Computed values

the aqueous equilibrium [Cu(H2O)6]²⁺ + C2H6O2 ⇌ [Cu(C2H6O2)(H2O)5]²⁺ + H2O (ligand, in any protonation state: ethylene glycol) was studied in r2SCAN-D4/SMD//B3LYP-D4 with no outer waters (remark: the same calculation in ωB97M-V/SMD missed its lab check; the method's mean absolute error on like measurements is 8.8 log units), where its log10 of the association constant at 25 °C equals 0.8.
Within ωB97M-V/SMD//B3LYP-D4 with 12 explicit outer waters, the stepwise complex formation equilibrium [TiF4(H2O)2] + F⁻ ⇌ [TiF5(H2O)]⁻ + H2O in aqueous medium (remark: this method missed its lab check; the method's mean absolute error on like measurements is 1.8 log units) is found to have a log10 of the association constant at 25 °C of 6.3 and a standard reaction Gibbs energy at 25 °C of -35.8 kJ/mol.